When an O atom (of a hydroxyl; neighbours Zn at 1.95 Å (which has 3 O), Zn at 1.98 Å (4 O), Zn at 2.26 Å (5 O); H at 0.975 Å; 0.98 Å from the defect) at an O vacancy holding two H (charge +2; as one H on metal and a hydroxyl; the missing O was bonded to 2 Ga and 1 Zn; nearest metals Ga at 1.7 Å, Ga at 2.1 Å, Zn at 2.2 Å, Zn at 3.3 Å and Zn at 3.5 Å) in amorphous Ga-Zn oxide (Ga:Zn = 1:1) is calculated with r²SCAN (remark: not checked against measurements; a learned potential made the glass; without the cell's charged background, about 0.2 eV higher per unit of positive charge; with the core hole its sign may differ), the initial-state O 1s binding-energy shift (relative to its element's mean in the defect-free film) is 0.62 eV and the initial-state O 1s binding-energy shift (relative to the same atom without the defect) is 0.43 eV.

We ran r2SCAN+rVV10 on layered perovskite Sr3Ti2O7 (Ruddlesden-Popper) with 1 Al and 1 Nb in place of Ti for every 2 formula units (lowest arrangement found, stress-free, space group Amm2, the ideal Ruddlesden-Popper cell's axes a ≤ b) (remark: not checked against measurements) and found that its lattice constant a is 3.879 Å, its lattice constant b is 3.879 Å, its lattice constant c is 20.359 Å, its volume per formula unit is 153.15 Å³ and its mean bond angle at the anions that join octahedra is 178.5 degrees.

When the gas-phase dissociative electron attachment e⁻ + TMDSO → (CH3)2SiHOSi(CH3)2 + H⁻ (parent molecule: 1,1,3,3-tetramethyldisiloxane) is calculated with CCSD(T)//ωB97X-D3(BJ) (remark: not checked against measurements), the thermochemical threshold energy at 0 K is 3.31 eV.

We ran r²SCAN on a Ga vacancy near the interface of Al2O3 on GaN(0001) (3.4 Å into the GaN from interface 1, the Ga face, (0001), of GaN against Al2O3, at a site bonded to 4 N) (remark: one site in one model; a metastable level in HSE06; the defect moves or rebonds away from this site; includes a wider rearrangement of the stack; the same calculation in HSE06 missed its lab check) and found that its transition level above valence band of GaN (+1/0) is 0.33 eV.